First-principles data

Calculations on monoclinic Li3 Mg2 Se6 U1 (space group C2/m) with DFT-r2SCAN yield an electron mass (along b) of 5.1 m_e, an electron mass (at 10° from the normal to the ab plane) of 5.1 m_e and an electron mass (at 10° from a) of 9.3 m_e. With r²SCAN+U+rVV10, we obtain for tetragonal Cl8 Fe2 Li1 Na1 (space group I-4m2) an electron mass (along c) of 42 m_e.